We ran transition-state theory on r2SCAN+rVV10 on bis(cyclopentadienyl)cobalt adsorbed on a full inhibitor layer of bis(dimethylamino)dimethylsilane (bound by SiMe2(NMe2)2 → SiC6H17N2* + ½ H2; 1.9 per nm²) on bare Ru(0001) (1.57 nm² cell) (remark: not checked against measurements; with estimated vibrations) and found that its Arrhenius activation energy of molecular desorption (250 °C) is 0.62 eV, its log10 of the prefactor of molecular desorption in s⁻¹ (250 °C) is 16.5, its log10 of the rate constant of molecular desorption in s⁻¹ (150 °C) is 9.0, its log10 of the rate constant of molecular desorption in s⁻¹ (250 °C) is 10.5 and its log10 of the rate constant of molecular desorption in s⁻¹ (350 °C) is 11.4.